Simulation summary

MoTa6 [R-3m, No. 166] / DFT-r2SCAN / C_abs/V of a small sphere in water (400–700 nm): 15 μm²/μm³ / C_abs/V of a small sphere in water (700–1350 nm): 5.2 μm²/μm³
Pt3Co2 [I4/mmm, No. 139] / DFT-r2SCAN / C_abs/V of a small sphere in water (400–700 nm): 12 μm²/μm³ / C_abs/V of a small sphere in water (700–1350 nm): 3.2 μm²/μm³
AlCu4Sr2Si3 [P-4m2, No. 115] / DFT-r2SCAN / C_abs/V of a small sphere in water (400–700 nm): 25 μm²/μm³ / C_abs/V of a small sphere in water (700–1350 nm): 6.9 μm²/μm³
Ga5AgSr2 [Cmcm, No. 63] / DFT-r2SCAN / C_abs/V of a small sphere in water (400–700 nm): 14 μm²/μm³ / C_abs/V of a small sphere in water (700–1350 nm): 4.8 μm²/μm³